Relaxed structures from a DFT study of the ligand transfer F* + AlCl(CH3)2 → Cl* + AlF(CH3)2, which hands Cl to a top Zr atom (originally bonded to 5 F and 3 O; already with 2 Cl in place of as many F) on fluorinated monoclinic ZrO2(-111), with 18.0 F per nm²

They can include metastable forms and reference structures, such as a clean host or a free molecule. Learned potentials proposed many of the starting structures, and made any amorphous part.

A slab (Cl3F45O48Zr36), relaxed in r2SCAN+rVV10 with the first 48 atoms held:
132
Lattice="11.9703 0 0 -4.9808 11.1149 0 0 0 27.5" pbc="T T F"
F 9.416 1.998 6.005
F 3.769 5.708 6.004
F -1.879 9.416 6
F 6.556 1.361 6.582
F 0.907 5.067 6.582
F 7.224 8.771 6.582
F 2.499 2.951 6.812
F 8.819 6.657 6.812
F 3.168 10.36 6.813
F -0.054 2.424 6.918
F 6.268 6.127 6.92
F 0.618 9.832 6.919
F 1.662 0.015 7.116
F 7.983 3.722 7.116
F 2.332 7.427 7.116
F 10.669 0.321 7.457
F 5.018 4.027 7.456
F -0.633 7.733 7.457
Zr 9.733 2.516 7.792
Zr 4.082 6.221 7.793
Zr -1.568 9.925 7.79
O 4.276 0.652 7.855
O -1.375 4.358 7.854
O 4.945 8.062 7.856
Zr 6.382 0.217 8.083
Zr 0.73 3.923 8.081
Zr 7.05 7.628 8.082
Zr 3.832 2.529 8.253
Zr -1.818 6.235 8.253
Zr 4.502 9.94 8.254
F 8.421 0.907 8.529
F 2.77 4.612 8.528
F -2.88 8.319 8.529
Zr 0.496 0.382 8.725
Zr 6.815 4.087 8.724
Zr 1.165 7.793 8.724
F 1.828 2.098 8.913
F 8.149 5.802 8.914
F 2.499 9.507 8.915
O 5.924 2.207 8.965
O 0.273 5.912 8.964
O 6.593 9.617 8.966
O -0.662 2.122 9.224
O 5.658 5.827 9.225
O 0.008 9.533 9.225
O 8.57 3.279 9.473
O 2.92 6.984 9.473
O -2.73 10.69 9.473
O 3.856 2.98 10.2
O -1.784 6.676 10.201
O 4.538 10.416 10.211
O 1.009 3.948 10.549
O 7.358 7.672 10.546
O 6.675 0.243 10.55
O 0.236 0.292 10.803
O 6.545 4.002 10.829
O 0.899 7.711 10.852
Zr 5.526 2.035 11.154
O -1.433 4.154 11.227
Zr -0.106 5.727 11.18
O 4.916 7.87 11.191
Zr 6.233 9.439 11.167
O 4.232 0.466 11.293
Zr 6.04 6.091 11.305
Zr -0.285 2.356 11.39
Zr 0.403 9.798 11.362
Zr 8.619 3.565 11.486
Zr 2.967 7.255 11.513
Zr -2.704 10.972 11.53
O 4.094 5.444 11.584
O -1.559 9.174 11.571
O 9.727 1.737 11.666
Zr -2.812 7.588 11.749
Zr 8.46 0.116 11.769
Zr 2.8 3.874 11.769
O 1.803 1.932 12.03
O 8.098 5.593 12.016
O 2.473 9.31 12.058
O 7.325 1.993 12.368
O 1.684 5.675 12.386
O -3.965 9.414 12.419
O 4.5 2.88 12.718
O -1.185 6.562 12.731
O 5.092 10.157 12.739
F -0.154 0.713 13.267
O -0.13 3.123 13.38
O 6.112 6.523 13.361
O 0.621 10.325 13.39
O 3.333 7.441 13.587
O 2.515 0.073 13.709
O 8.886 3.778 13.728
O -3.249 7.424 13.835
O 2.455 3.729 13.943
O 8.152 0.061 14.029
F 0.817 7.597 14.029
Zr 1.45 1.868 14.11
Zr 7.8 5.618 14.092
F 6.427 3.916 14.173
Zr 2.247 9.218 14.173
Zr 7.835 2.076 14.443
O -1.326 9.082 14.448
Zr 2.09 5.82 14.616
F 5.743 1.54 14.691
F -0.02 5.297 14.681
Zr -3.352 9.433 14.652
Zr 5.364 10.925 14.702
O 9.866 1.742 14.798
Zr 4.427 3.442 14.775
Zr -1.219 7.168 14.822
F 6.522 8.866 14.806
O 4.128 5.406 14.912
Zr -1.284 3.568 15.101
Zr 4.983 7.217 15.078
F 4.149 9.211 15.129
Zr -0.566 10.911 15.137
F 3.245 1.771 15.339
F -4.536 11.071 15.347
F -2.428 5.49 15.382
F 0.43 2.448 15.744
F 6.769 6.158 15.747
F 2.586 7.465 15.813
F 1.103 9.709 15.769
F -2.878 8.016 16.099
F -2.333 10.489 16.174
F 1.924 4.868 16.265
F -0.177 7.192 16.417
Cl 7.848 3.029 16.621
F 4.929 3.349 16.594
F 4.891 0.41 16.861
F 5.038 7.493 16.939
Cl 5.041 10.943 17.072
Cl -1.082 3.995 17.418
